Calculated properties

[r2SCAN+rVV10] calcium mercury oxide (Ca3HgO4) in No. 123: electron band mass = 0.35 m₀
[optB88-vdW] W2Mo2Se3Te5 in No. 156, uniaxially strained by -2% along [0001]: electron band mass = 0.47 m₀
[r2SCAN+D3(BJ)] In2Ga6Te3Se5 in No. 156, under 2 GPa: electron band mass = 0.31 m₀
[PBE+D3(BJ)] WMo2S4Se2 in No. 8, uniaxially strained by +0.75% along [010] (remark: doubtful): electron band mass = 0.58 m₀
[r²SCAN] TiSiC2 in No. 160: electron band mass = 0.74 m₀
[SCAN] KScSiO4 in P63, on the lattice of KAlSiO4: electron band mass = 0.59 m₀
[PBEsol] alpha-NaS in No. 189, (0001) biaxial strain, ε_∥ = +2.4%, ε_⊥ = 0: electron band mass = 0.37 m₀
[PBE] nickel oxide (NiO) in No. 166: electron band mass = 0.94 m₀
[GFN1-xTB (tight binding)] Si5Ge3 in P-43m (remark: doubtful: the gap is so narrow that the bands may be inverted): electron band mass = 0.32 m₀
[LDA] lanthanum niobium oxide (LaNbO4) in No. 115 (remark: doubtful): electron band mass = 0.62 m₀
[r²SCAN] indium gallium aluminum nitride (InGa2Al2N5) in No. 160, (11-20) in-plane biaxial strain of -0.8%: electron band mass = 0.22 m₀
[PBE] orthorhombic tridymite (SiO2) in C2221, +2% biaxial strain in the (001) plane: electron band mass = 0.55 m₀; vs observed: SiO2 (amorphous): electron mass = 0.5 m_e (film, tunnelling effective mass, thermally grown thin oxide, Fowler-Nordheim tunnelling)
[r2SCAN+rVV10] gallium aluminum nitride (Ga2AlN3) in No. 164, under 8 GPa: electron band mass = 0.30 m₀
[PBE] Li2Si2O5 in Ccc2: electron band mass = 0.55 m₀
[r2SCAN+rVV10] Y3In3AlGaN8 in No. 8, uniaxially strained by +2.4% along [001]: electron band mass = 0.20 m₀
[PBE] CaNb2O6 in P42/mnm: electron band mass = 2.48 m₀